[r2SCAN ΔSCF on r2SCAN+rVV10 geometries] Ru(0001) with one hcp-bound O atom per four top-layer Ru atoms (2×2 periodicity), C atom (bonded to 3 H and N; one of 3 alike) of intact adsorbed AlH3(NMe3), coverage = 0.99/nm2 (remark: not checked against measurements; at best metastable, as a reacted form is lower; the hole is probably overscreened in this small cell): core-level C 1s binding-energy shift (relative to C bonded to 3 H and N in gaseous AlH3(NMe3), after adding the adsorbate-free surface's work function) = -1.18 eV, final-state (screening) part of the C 1s shift (relative to C bonded to 3 H and N in gaseous AlH3(NMe3), after adding the adsorbate-free surface's work function) = -1.46 eV
[r2SCAN ΔSCF on r2SCAN+rVV10 geometries] dimerized Si(100) (2×1) with a monolayer of H, one on each dimer atom, C atom (in C10H10Ni; bonded to H, 2 C and Ni; one of 8 alike) of reacted NiCp2 (inserted into a surface Si-Si bond), coverage = 0.85/nm2 (remark: not checked against measurements; other products may be lower): core-level C 1s binding-energy shift (relative to C bonded to 4 H in gaseous CH4) = -1.61 eV, initial-state part of the C 1s shift (relative to C bonded to 4 H in gaseous CH4) = 1.25 eV, final-state (screening) part of the C 1s shift (relative to C bonded to 4 H in gaseous CH4) = -2.86 eV